NiTa2As (space group Amm2) by DFT-r2SCAN => spectral reflectance R(λ) at 450 nm 48 %, spectral reflectance R(λ) at 550 nm 52 %, spectral reflectance R(λ) at 633 nm 52 %, spectral reflectance R(λ) at 650 nm 52 %
Sn2Ga2In (space group P4/mbm) by DFT-r2SCAN => spectral reflectance R(λ) at 450 nm 88 %, spectral reflectance R(λ) at 550 nm 87 %, spectral reflectance R(λ) at 633 nm 87 %, spectral reflectance R(λ) at 650 nm 87 %
TiFePdGa (space group F-43m) by DFT-r2SCAN => spectral reflectance R(λ) at 450 nm 53 %, spectral reflectance R(λ) at 550 nm 52 %, spectral reflectance R(λ) at 633 nm 49 %, spectral reflectance R(λ) at 650 nm 49 %
PdRh2V (space group P4/mmm) by DFT-r2SCAN => spectral reflectance R(λ) at 450 nm 71 %, spectral reflectance R(λ) at 550 nm 71 %, spectral reflectance R(λ) at 633 nm 71 %, spectral reflectance R(λ) at 650 nm 71 %
Au4SrBa (space group Immm) by DFT-r2SCAN => spectral reflectance R(λ) at 450 nm 37 %, spectral reflectance R(λ) at 550 nm 47 %, spectral reflectance R(λ) at 633 nm 43 %, spectral reflectance R(λ) at 650 nm 42 %
PtAgZn6 (space group P-6m2) by DFT-r2SCAN => spectral reflectance R(λ) at 450 nm 58 %, spectral reflectance R(λ) at 550 nm 45 %, spectral reflectance R(λ) at 633 nm 77 %, spectral reflectance R(λ) at 650 nm 81 %
RuCoZrSi2 (space group I-4m2) by DFT-r2SCAN => spectral reflectance R(λ) at 450 nm 44 %, spectral reflectance R(λ) at 550 nm 47 %, spectral reflectance R(λ) at 633 nm 52 %, spectral reflectance R(λ) at 650 nm 53 %
HSeF (space group P1) by r²SCAN+rVV10 => spectral reflectance R(λ) at 450 nm 29 %, spectral reflectance R(λ) at 550 nm 35 %, spectral reflectance R(λ) at 633 nm 38 %, spectral reflectance R(λ) at 650 nm 37 %
GaMg2BaSi (space group I4mm) by DFT-r2SCAN => spectral reflectance R(λ) at 450 nm 49 %, spectral reflectance R(λ) at 550 nm 45 %, spectral reflectance R(λ) at 633 nm 50 %, spectral reflectance R(λ) at 650 nm 51 %
Ba4Ag2N (space group I4/mmm) by DFT-r2SCAN => spectral reflectance R(λ) at 450 nm 37 %, spectral reflectance R(λ) at 550 nm 27 %, spectral reflectance R(λ) at 633 nm 35 %, spectral reflectance R(λ) at 650 nm 35 %
PdY5Se4 (space group C2/m) by DFT-r2SCAN => spectral reflectance R(λ) at 450 nm 22 %, spectral reflectance R(λ) at 550 nm 31 %, spectral reflectance R(λ) at 633 nm 49 %, spectral reflectance R(λ) at 650 nm 51 %
Ba4Pt2In3 (space group C2/m) by DFT-r2SCAN => spectral reflectance R(λ) at 450 nm 41 %, spectral reflectance R(λ) at 550 nm 49 %, spectral reflectance R(λ) at 633 nm 54 %, spectral reflectance R(λ) at 650 nm 54 %
Fe3SrSi2 (space group P63/mmc) by DFT-r2SCAN => spectral reflectance R(λ) at 450 nm 41 %, spectral reflectance R(λ) at 550 nm 46 %, spectral reflectance R(λ) at 633 nm 55 %, spectral reflectance R(λ) at 650 nm 57 %
IrCo2Hf3 (space group P4/mmm) by DFT-r2SCAN => spectral reflectance R(λ) at 450 nm 46 %, spectral reflectance R(λ) at 550 nm 42 %, spectral reflectance R(λ) at 633 nm 42 %, spectral reflectance R(λ) at 650 nm 42 %
IrMg6 (space group Cmcm) by DFT-r2SCAN => spectral reflectance R(λ) at 450 nm 65 %, spectral reflectance R(λ) at 550 nm 64 %, spectral reflectance R(λ) at 633 nm 68 %, spectral reflectance R(λ) at 650 nm 68 %
RuFe4Ta (space group F-43m) by DFT-r2SCAN => spectral reflectance R(λ) at 450 nm 61 %, spectral reflectance R(λ) at 550 nm 61 %, spectral reflectance R(λ) at 633 nm 58 %, spectral reflectance R(λ) at 650 nm 58 %